DFT results

formula  space group  system  method  remark  result
orthorhombic CaGeO3 perovskite  -  -  r²SCAN  -  distance from oxygen to the furthest atom in its first coordination sphere 1.904 Å
CuBa2O3  Immm  -  r²SCAN  -  distance from oxygen to the furthest atom in its first coordination sphere 2.059 Å
KAuO2  Cmcm  +1.5% biaxial strain in the (001) plane  r²SCAN  -  distance from oxygen to the furthest atom in its first coordination sphere 2.011 Å; ε_zz (z normal to the (001) plane) -0.388 %
NbOCl2Br  C2/m  at 2 GPa  r²SCAN+D3(BJ)  -  distance from oxygen to the furthest atom in its first coordination sphere 1.904 Å; volume change -8.673 %
scrutinyite (PbO2)  -  +0.5% uniaxial strain along [100]  r²SCAN  -  distance from oxygen to the furthest atom in its first coordination sphere 2.237 Å; mean strain normal to the load axis -0.229 %
wolframite-type MoMgO4  P2/c  -1.2% biaxial strain in the (001) plane  r²SCAN  -  distance from oxygen to the furthest atom in its first coordination sphere 2.166 Å; ε_zz (z normal to the (001) plane) 0.846 %
Sr2GeO4  P2_1/m  at 4 GPa  r²SCAN  -  distance from oxygen to the furthest atom in its first coordination sphere 1.762 Å; volume change -5.941 %
CrCuO2  Cmcm  at 4.5 GPa  GGA-PBEsol  -  distance from oxygen to the furthest atom in its first coordination sphere 1.956 Å; volume change -3.071 %
ZnTiO3  Cmc21  -1.5% uniaxial strain along [010]  r²SCAN  -  distance from oxygen to the furthest atom in its first coordination sphere 2.131 Å; mean strain normal to the load axis 0.369 %
CuSiO3  Pmma  +0.5% biaxial strain in the (001) plane  r²SCAN+D3(BJ)  not the ground state  distance from oxygen to the furthest atom in its first coordination sphere 1.664 Å; ε_zz (z normal to the (001) plane) -0.674 %
Sr2Bi2O7  Imma  -0.8% uniaxial strain along [001]  HSE  -  distance from oxygen to the furthest atom in its first coordination sphere 2.131 Å; mean strain normal to the load axis 0.198 %
Au2ScLuO6  P2/m  +3% biaxial strain in the (100) plane  r²SCAN  -  distance from oxygen to the furthest atom in its first coordination sphere 2.181 Å; ε_zz (z normal to the (100) plane) -1.546 %
ZnAg2SiO4  Pc  +1% uniaxial strain along [001]  HSE  -  distance from oxygen to the furthest atom in its first coordination sphere 1.642 Å; mean strain normal to the load axis -0.397 %
Ca3GeO  Imma  +1.5% biaxial strain in the (001) plane  HSE  -  distance from oxygen to the furthest atom in its first coordination sphere 2.403 Å; ε_zz (z normal to the (001) plane) -0.624 %
AlNbO4  P2/c  -2% biaxial strain in the (100) plane  r²SCAN  -  distance from oxygen to the furthest atom in its first coordination sphere 2.159 Å; ε_zz (z normal to the (100) plane) 1.798 %
beta-V2O5  P2_1/m  -1.2% uniaxial strain along [100]  r²SCAN+D3(BJ)  -  distance from oxygen to the furthest atom in its first coordination sphere 1.871 Å; mean strain normal to the load axis 0.269 %
NaKCs2OI2  Immm  -  r²SCAN  -  distance from oxygen to the furthest atom in its first coordination sphere 2.422 Å
NiZr3O  Cmcm  +1.5% biaxial strain in the (010) plane  r²SCAN  -  distance from oxygen to the furthest atom in its first coordination sphere 2.343 Å; ε_zz (z normal to the (010) plane) -1.201 %
W2SrO6  C2/m  -0.5% biaxial strain in the (001) plane  HSE  -  distance from oxygen to the furthest atom in its first coordination sphere 2.102 Å; ε_zz (z normal to the (001) plane) 0.446 %
ZnTeO4  P2/c  +1.2% biaxial strain in the (010) plane  HSE  -  distance from oxygen to the furthest atom in its first coordination sphere 2.223 Å; ε_zz (z normal to the (010) plane) -1.102 %
RuLaBa2O6  P-1  at 4 GPa  HSE  not the ground state  distance from oxygen to the furthest atom in its first coordination sphere 1.936 Å; volume change -2.769 %
GaV3O8  Cm  -2.4% uniaxial strain along [010]  r²SCAN  -  distance from oxygen to the furthest atom in its first coordination sphere 2.247 Å; mean strain normal to the load axis 0.846 %
CaO2  Immm  -1.5% biaxial strain in the (100) plane  r²SCAN  -  distance from oxygen to the furthest atom in its first coordination sphere 1.503 Å; ε_zz (z normal to the (100) plane) 1.370 %
La6Te4SO  C2/m  at 8 GPa  r²SCAN  -  distance from oxygen to the furthest atom in its first coordination sphere 2.665 Å; volume change -9.360 %
wolframite-type MoNiO4  P2/c  -1.2% uniaxial strain along [100]  HSE  not the ground state  distance from oxygen to the furthest atom in its first coordination sphere 2.154 Å; mean strain normal to the load axis 0.370 %
NO2  P-1  at 2 GPa  HSE06+D3  -  distance from oxygen to the furthest atom in its first coordination sphere 1.188 Å
brownmillerite-type In2Sr2O5  -  -1.6% uniaxial strain along [100]  r²SCAN  -  distance from oxygen to the furthest atom in its first coordination sphere 2.640 Å; mean strain normal to the load axis 0.530 %
Mg2Sc2MoWO8  C2/m  +0.75% uniaxial strain along [010]  HSE  not the ground state  distance from oxygen to the furthest atom in its first coordination sphere 2.143 Å; mean strain normal to the load axis -0.232 %
beta-PtO2  -  -  HSE  -  distance from oxygen to the furthest atom in its first coordination sphere 1.997 Å
SO2  P21  at 3 GPa  HSE06+D3  -  distance from oxygen to the furthest atom in its first coordination sphere 1.425 Å; volume change -21.52 %
B-type Sc2O3  -  -0.75% uniaxial strain along [001]  r²SCAN  -  distance from oxygen to the furthest atom in its first coordination sphere 2.517 Å; mean strain normal to the load axis 0.212 %
Zr4YO9  P1  at 7.5 GPa  r²SCAN  -  distance from oxygen to the furthest atom in its first coordination sphere 2.696 Å; volume change -3.448 %